Compound; Space group; Functional; Modulus of rigidity (G) [GPa]; Modulus of elasticity [GPa]; Negative ratio of transverse to axial strain; Mass density [g/cm^3]; Bulk modulus of elasticity [GPa]; Universal anisotropy; experiment
VFe3Si2; P-3m1; r²SCAN; 143; 357; 0.25; 7.07; 239; 0.03; -
Ag2AuSbS4; Pmn21; r²SCAN; 10.2; 28.0; 0.38; 5.75; 36.7; 4.5; -
CaMgAg₅; I4̄m2; r²SCAN; 23.6; 63.8; 0.35; 7.24; 71.6; 0.67; -
Mg₆IrGa₂; P6̄2m; r²SCAN; 39.3; 97.2; 0.24; 4.71; 60.9; 0.08; -
Co₃NiN; Pm3̄m; r²SCAN; 107; 274; 0.28; 8.17; 213; 0.54; -
C12H20O4; P21; r2SCAN+rVV10; 7.4; 18.5; 0.25; 1.41; 12.0; 1.4; -
NaLiB₄O₇; Fdd2; r²SCAN; 46.0; 112; 0.22; 2.57; 64.0; 1.3; density 2.563 g/cm³ (calculated from X-ray cell, X-ray diffraction)
Ba₆Ag₅Sn; Immm; r²SCAN; 12.6; 32.5; 0.28; 5.88; 25.1; 0.15; -
SmAuSb₂; P4/nmm; r2SCAN+rVV10; 33.0; 87.1; 0.32; 10; 79.7; 0.33; -
V₆AuAl; Pm3̄; r²SCAN; 77.2; 196; 0.27; 7.71; 141; 0.18; -
Zn₃InGaO₆; Cm; r²SCAN; 52.2; 141; 0.36; 6.11; 162; 0.05; -
SmCoB5O10; P21/c; r2SCAN+U; 76.7; 199; 0.30; 4.56; 160; 0.77; -
La₂RhSn₈; P4/mmm; r²SCAN; 34.6; 88.9; 0.28; 7.78; 68.4; 0.05; -
Na3AlP3O9N; P213; r²SCAN; 39.3; 98.0; 0.25; 2.88; 64.6; 0.68; -
MgRu₂Zn; P4mm; r²SCAN; 80.6; 201; 0.25; 8.36; 127; 3.3; -
Fe₂NiAuN; P4/mmm; r²SCAN; 80.0; 210; 0.32; 10.8; 189; 0.04; -